Simulation summary

With vdW-DF, we obtain for the (0001) IrCo$_2$Al$_4$ surface (R$\bar{3}$m) (6.5 Å thick) a density of states within about 0.2 eV of the Fermi level of 0.669 states/eV per atom. Calculations on the (10$\bar{1}$0) AuCu$_2$Sn$_3$ surface (P$\bar{3}$m1) (10.9 Å thick) with HSE06 hybrid DFT yield a density of states within about 0.2 eV of the Fermi level of 0.367 states/eV per atom. Calculations on the (110) MgGa$_2$ surface (I4/mmm) (8.6 Å thick) with r2SCAN+SOC yield a density of states within about 0.2 eV of the Fermi level of 0.377 states/eV per atom. With DFT (PBEsol), we obtain for Ca4Mg5Sc (P4/mmm) a density of states within about 0.2 eV of the Fermi level of 0.975 states/eV per atom. With rVV10, we obtain for a sheet of ScIBr (P21/m) (1 layer) (remark: doubtful: the cells may differ in a second way, such as a distortion that only some of them made, so their differences needn't come from the stated change) a density of states within about 0.2 eV of the Fermi level of 0.801 states/eV per atom. Calculations on the (100) Pd$_4$Au$_4$Bi surface (I4/mmm) (8.7 Å thick) with r2SCAN+SOC yield a density of states within about 0.2 eV of the Fermi level of 0.529 states/eV per atom. Calculations on a (001)-cut slab of TiGa$_2$ (ca. 12 Å thick) with SG4 yield a density of states within about 0.2 eV of the Fermi level of 0.419 states/eV per atom. Calculations on TaWMo$_2$ (Immm) with DFT (PBEsol) yield a density of states within about 0.2 eV of the Fermi level of 0.417 states/eV per atom and a mean Fermi velocity of 7.692 10⁵ m/s. Calculations on Ca$_3$Mg$_2$In$_3$ (Immm) with DFT-LDA yield a density of states within about 0.2 eV of the Fermi level of 0.440 states/eV per atom. With r2SCAN meta-GGA, we obtain for the (001) PtPd$_4$Cu$_4$ surface (I4/mmm) (3.7 Å thick) a density of states within about 0.2 eV of the Fermi level of 0.962 states/eV per atom. With HISS, we obtain for La2Mn2CGe2 (C2/m) a density of states within about 0.2 eV of the Fermi level of 0.316 states/eV per atom. With HSE06 hybrid DFT, we obtain for a (001)-cut slab of Al$_5$Se$_8$ (approximately 10 Å thick, with S on the outermost Se sites) a density of states within about 0.2 eV of the Fermi level of 0.176 states/eV per atom. With r2SCAN meta-GGA, we obtain for the (10$\bar{1}$0) Ca$_2$Pd$_3$Sb surface (P6$_3$/mmc) (4.8 Å thick) a density of states within about 0.2 eV of the Fermi level of 0.626 states/eV per atom. With N12, we obtain for the (010) surface of Ir5Rh4 (Immm) (8.1 Å film) a density of states within about 0.2 eV of the Fermi level of 1.481 states/eV per atom. With r2SCAN meta-GGA, we obtain for TiRhPtAu (I-4m2) a density of states within about 0.2 eV of the Fermi level of 0.472 states/eV per atom and a mean Fermi velocity of 4.551 10⁵ m/s. Calculations on the (110) BaRu$_2$O$_8$ surface (C2/m) (4.7 Å thick) with DFT (PBEsol) yield a density of states within about 0.2 eV of the Fermi level of 0.766 states/eV per atom, a spin polarisation near the Fermi level of 81.54 % and a largest spin moment on one atom of 0.408 μB.